DFT results

When the (1 0 1) surface of CsAgF2 [P4/mmm] is calculated with r²SCAN, the ionisation energy is 4.38 eV.